When a BiTeBr/In2Se3-oct van der Waals heterostructure is calculated with HSE06 with r2SCAN's spin-orbit shift, the calculated energy gap of the bottom layer is 1.50 eV and the calculated energy gap of the top layer is 1.41 eV.